Simulation summary

Task: estimate the PBE result for Cu₂SrSb₂(100) surface [P4/nmm, tetragonal] (slab thickness = 9.2 Å).
Answer: surface energy 0.58 J/m²

Task: estimate the PBEsol result for AlSc₂N₃(001) surface [Immm, orthorhombic] (slab thickness = 9.2 Å).
Answer: mean distance to the nearest neighbour 2.051 Å, distance between the film's outermost nuclei 7.400 Å and shortest distance between two atoms 1.961 Å